Zr₂Cu₄Se₃S₃ (Cm, no. 8), -3% biaxial strain in the (001) plane; PET-MAD-S 1.6 (machine-learned potential); strain energy Es: 12.65 meV atom⁻¹; average in-plane stress (tensile positive): -3.473 GPa
Zn₃S₂Se (I-4m2, no. 119), -1% biaxial strain in the (100) plane; GGA-PBEsol; strain energy Es: 2.235 meV atom⁻¹; average in-plane stress (tensile positive): -1.396 GPa
TaPtGa (F-43m), -2% uniaxial strain along [110]; GGA-PBEsol; strain energy Es: 4.814 meV atom⁻¹; uniaxial normal stress (compression negative): -4.019 GPa
PtHf₃S₃Se₅ (P3m1, no. 156), +1% biaxial strain in the (0001) plane; rVV10; strain energy Es: 2.165 meV atom⁻¹; average in-plane stress (tensile positive): 1.440 GPa
tantalum selenide Ta₂Se₃ (P2₁/m, no. 11), -3% biaxial strain in the (010) plane; PET-OMat-S (machine-learned potential); strain energy Es: 18.41 meV atom⁻¹; average in-plane stress (tensile positive): -4.976 GPa
MgCdZn2Se2S2 (C2), -2.25% biaxial strain in the (001) plane; GGA-PBEsol; strain energy Es: 5.994 meV atom⁻¹; average in-plane stress (tensile positive): -1.865 GPa
Sn₂Pb₂S₃Se (R-3m, no. 166), -4.5% uniaxial strain along [0001], other dimensions held; MACE-MPA-0 (machine-learned potential); strain energy Es: 11.14 meV atom⁻¹; uniaxial normal stress (compression negative): -2.966 GPa
barium lanthanum tantalum oxide Ba₂LaTaO₆ (R-3, no. 148), -2% biaxial strain in the (0001) plane; vdW-DF2; strain energy Es: 9.192 meV atom⁻¹; average in-plane stress (tensile positive): -4.111 GPa
VNi6Bi (P4/mmm), -1% biaxial strain in the (001) plane; GGA-PBEsol; strain energy Es: 1.846 meV atom⁻¹; average in-plane stress (tensile positive): -2.594 GPa
francium rubidium tantalum oxide FrRb₂TaO₄ (I-42m, no. 121), +1% biaxial strain in the (001) plane; GGA-PBEsol; strain energy Es: 0.603 meV atom⁻¹; average in-plane stress (tensile positive): 0.417 GPa
c-boron nitride, +2% uniaxial strain along [001]; r2SCAN+D3(BJ); strain energy Es: 5.574 meV atom⁻¹; uniaxial normal stress (compression negative): 15.36 GPa
cesium barium cadmium selenide Cs₂BaCd₂Se₄ (C2/m, no. 12), +3.6% uniaxial strain along [100]; PET-OMAD-S (machine-learned potential); strain energy Es: 5.046 meV atom⁻¹; uniaxial normal stress (compression negative): 1.258 GPa
Al₂Ga₂BAs₅ (R3m, no. 160), +1.5% biaxial strain in the (10-10) plane, other dimensions held; r2SCAN meta-GGA; strain energy Es: 5.714 meV atom⁻¹; average in-plane stress (tensile positive): 2.800 GPa
monoclinic TaBiBa₂O₆, +2% biaxial strain in the (100) plane; r2SCAN meta-GGA; strain energy Es: 10.75 meV atom⁻¹; average in-plane stress (tensile positive): 5.270 GPa
ordered Ge₀.₇Si₀.₃ (R3m, no. 160), +2.4% biaxial strain in the (11-20) plane, other dimensions held; GFN1-xTB (tight binding); strain energy Es: 13.43 meV atom⁻¹; average in-plane stress (tensile positive): 3.524 GPa
MAX-phase niobium gallium carbide, -1.2% biaxial strain in the (11-20) plane; PET-MAD-S 1.6 (machine-learned potential); strain energy Es: 4.559 meV atom⁻¹; average in-plane stress (tensile positive): -4.110 GPa